Calculated properties

## Sr2BiInS5 (space group Cmc21)
hybrid DFT (HSE06) results
calculated energy gap: 2.35 eV

## ScTiNi4Al2 (space group P4/mmm)
PET-OMat-S (machine-learned potential) results
remark: without LO-TO splitting
ω_max(Γ): 341 cm-1